the gas-phase reaction TaCl4(OSiH3) → TaCl3(OSiH3) + Cl by PBE0-D3(BJ) -> Ta-Cl bond length to the leaving ligand in the reactant 2.334 angstrom, cumulative Wiberg-Mayer bond order of the leaving ligand to the remaining fragment 0.89, relaxed force constant (1/compliance constant) of the scissile bond 208 N/m, Q_Bader(L), L = leaving ligand, reactant geometry -0.58 e, ΔE_elec for dissociation into unrelaxed fragments 454 kJ mol⁻¹
the gas-phase reaction TaFCl4 → TaFCl3 + Cl by PBE0-D3(BJ) -> Ta-Cl bond length to the leaving ligand in the reactant 2.314 angstrom, cumulative Wiberg-Mayer bond order of the leaving ligand to the remaining fragment 0.97, relaxed force constant (1/compliance constant) of the scissile bond 237 N/m, Q_Bader(L), L = leaving ligand, reactant geometry -0.57 e, ΔE_elec for dissociation into unrelaxed fragments 475 kJ mol⁻¹